Simulation summary

Formula & Case & Theory & Remark & Energy of the substitutional B above the most stable state of B there [eV] & Energy of the interstitial B above the most stable state of B there [eV] \\
\hline
B diffusion along the coincidence interface of Ru(0001) with Ti-terminated TiN(111) & matched at 16:13 surface cells, rotated by 13.9°, TiN strained by 0.3% and 0.3% & RPBE & the same calculation in r2SCAN missed its lab check; an idealized interface & 0.70 & 0.00 \\